Calculations on the band of the bend of OH bonded to Hf and Si (the lower in wavenumber of 2 such; one mode per cell) at the reacting site before the step Hf-O-H* + SiH(NMe2)3 → Hf-O-SiH(NMe2)2* + HNMe2 (earlier: HfCl4 binds at O-H and loses Cl as HCl, then H2O replaces the grafted group's Cl with OH, releasing HCl (three times)) on alpha-cristobalite SiO2 (101) surface carrying 4.9 × 10¹⁴ single silanols/cm² (lateral cell size 1.6 nm²) with r2SCAN+rVV10 (remark: not checked against measurements; less sure, as it couples to atoms that were held) yield an infrared intensity (per cell, field normal to the surface) of 16 km/mol.
Calculations on the S_O–Vac_O pair in monoclinic gallium oxide (3-fold Ga-coordinated O site (mean distance 1.91 Å) and 4-fold Ga-coordinated O site (mean distance 2.01 Å), total magnetic moment 0 μB for q = +2 and 1 μB for q = +1, metastable configuration for q = +1) with r2SCAN + one-dimensional multiphonon theory with HSE06 coupling (remark: one charge is never the lowest (negative U); one charge would lose its carrier to a band; from an extrapolated curve; such values missed their lab check badly, and real capture can be far faster) yield a direct multiphonon capture cross-section at 300 K (electron capture at charge +2) of 8e-15 cm².